Simulation summary

a Ge vacancy with added 2 H near the interface of pseudomorphic Si0.5Ge0.5 on Si(001) (z = 3.5 Å into Si0.5Ge0.5, with z = 0 at interface 1) was studied in r²SCAN (remark: one site in one model; not checked against measurements), where its binding energy (positive if bound) relative to 2 separate atoms of interstitial H 8.1 Å into the Si0.5Ge0.5 (Fermi level at mid-gap of Si0.5Ge0.5) equals 3.95 eV and its binding energy (positive if bound) relative to 2 separate atoms of interstitial H 8.1 Å into the Si0.5Ge0.5 (Fermi level at the CBM of Si0.5Ge0.5) equals 3.33 eV.